Computed values

ωB97M-V//ωB97X-D3(BJ) run on the gas-phase dissociation In(SH)2⁺ → In(SH)⁺ + SH (remark: not checked against measurements) finished: D(0 K) = 2.79 eV
B2GP-PLYP-D3(BJ)//ωB97X-D3(BJ) run on dissociation of an isolated RuO(OH)₂ molecule into Ru(OH)₂ and O⁻ upon capture of a free electron (remark: not checked against measurements; a ground state's spin is unsure) finished: thermochemical threshold at 0 K = 3.53 eV
DFT (LDA) run on ZrO₂ with the monoclinic P21/c structure, Be acceptors on 3.12% of the cation sublattice, O-site vacancies (1.56%) providing charge compensation, stress-free, one quasi-random Zr31BeO63 cell (remark: not checked against measurements) finished: shortest edge length of the pseudo-cubic unit cell = 5.077 Å, intermediate-length cell edge in the pseudocubic setting = 5.173 Å, length of the longest pseudocubic cell edge = 5.249 Å
HSE06 on r2SCAN geometries run on In₂O₃ with an amorphous structure, In atom (bonded to 6 O; 2.44 Å from the defect) at interstitial H (charge +1; as a hydroxyl; nearest metals In at 2.4 Å, In at 2.4 Å, In at 2.8 Å, In at 2.9 Å and In at 3.3 Å) (remark: such values missed their lab check, which had only other elements; a learned potential made the glass) finished: C_Q(¹¹⁵In) = -107 MHz
r2SCAN with HSE06 band edges + a polaron self-interaction correction run on GaInZnO₄ (space group R3m), point defect Tiᵢ (remark: a lower state may be missing; an unsure finite-size correction; the guest may have taken a host atom's site; such peaks were too low in GaN) finished: PL peak position for radiative hole capture by the +3 charge state = 1.02 eV
DD-PBE0 on HSE06 geometries run on Si, Al_Si-Crᵢ complex, charge 0, spin 5/2, about C3v symmetry, nucleus: Cr with 9 Si at 2.50 to 2.77 Å and 1 Al at 2.51 Å, part of the defect and with the most spin finished: spin density integrated over the atom's Voronoi cell = 3.686 electrons
CCSD(T)//ωB97X-D3(BJ) run on gaseous GaFBr2, name: dibromofluorogallium (remark: not checked against measurements) finished: adiabatic ionization energy (AIE) = 10.95 eV, vertical electron affinity = 0.64 eV, adiabatic electron affinity (EA_a) = 1.90 eV, vertical electron detachment energy of the anion = 3.17 eV
optB88-vdW//rev-vdW-DF2 run on the reaction AlF3* → AlF2* + F* on Al/Ni-terminated NiAl(110) (remark: the same calculation in rev-vdW-DF2 missed its lab check; no saddle was found on the path; the top lies below the separated reactants or products) finished: barrier along the proposed path, relative to the adsorbed reactant = 0.69 eV, top of the proposed energy profile, with the gas-phase reactant as the zero of energy = -1.26 eV
DFT (LDA) run on rutile TiO2 with 1 Te for Ti in 16 formula units, stress-free, space group Fmm2, the ideal rutile cell's axes a ≤ b, single domain at 0 K and fixed strain (remark: the same calculation in r2SCAN+rVV10 missed its lab check; a very soft mode makes the permittivity uncertain along one axis; functionals disagree on how polar it is; undoped rutile TiO2 comes out much too soft) finished: average static dielectric constant = 460, static εr (E ∥ a) = 338, zero-frequency dielectric constant for E ∥ b = 338, static k value in the c direction = 700
DFT-HSE06 run on V_O + 2 H near the a-Al₂O₃/a-InGaZn₄O₇ interface, 0.2 Å into the amorphous Al2O3 from interface 1 (remark: one site in one model; a nearby site is lower; a lower state of another sort isn't counted; a lower structure may be missing; the passivant doesn't stay bonded at the defect; not checked against measurements) finished: passivation reaction energy at the midgap Fermi level of amorphous InGaZn₄O₇, chemical potential set by H₂ molecules (negative if exothermic) = -1.51 eV
HSE06 on r2SCAN+rVV10 geometries run on polar orthorhombic (Pca21) Hf0.5Zr0.5O2 with Ti on 9.38% of the cation sites, stress-free, one quasi-random Zr15Hf14Ti3O64 cell, uniform polarization reversal with the polar and spacer layers swapping roles (remark: another path to the same state is lower) finished: calculated band gap Eg (at the transition state) = 5.14 eV
r2SCAN+rVV10 run on hydroxylated (1̄11) face of monoclinic-phase ZrO₂ with bridge-bonded OH at an areal density of 4.5 nm⁻², loss peak (mostly the O-H stretch of OH bonded to two Zr; the lower in wavenumber of 2 such) in the infrared difference spectrum (after less before, reacting groups only, field normal to the surface, 20 cm-1 line width) of the step O-H* + HfCl4 → O-HfCl3* + HCl, 1.3 nm² cell (remark: such values missed their lab check in r2SCAN+rVV10; the product may have lower forms) finished: harmonic frequency = 3745 cm-1